DFT results

Q: What does r2SCAN+rVV10 give for an adsorbed Ir monomer on clean NiSi(010) (Miller indices referred to the Pnma cell with shortest edge b) (remark: the adatom is metastable, as it's lower once it enters or rearranges the surface; the thin slab distorts; the surface is metastable, as it has a lower form)?
A: The distance to the nearest Si atom (at its lowest site) is 2.30 Å, the height above the clean surface's outermost atom (at its lowest site) is 0.48 Å, the Bader charge (at its lowest site) is -1.60 e and the magnitude of its Hirshfeld spin moment (at its lowest site) is 0.00 μB.

Task: estimate the r2SCAN+rVV10 result for an isolated Mo adatom on the clean p(2×2) buckled-dimer Si(100) surface (remark: probably depends on the cell's size).
Answer: distance to the nearest Si atom (at the easiest hop's saddle) 2.47 Å, height above the clean surface's outermost atom (at the easiest hop's saddle) 1.31 Å, Bader charge (at the easiest hop's saddle) 0.37 e and magnitude of its Hirshfeld spin moment (at the easiest hop's saddle) 3.70 μB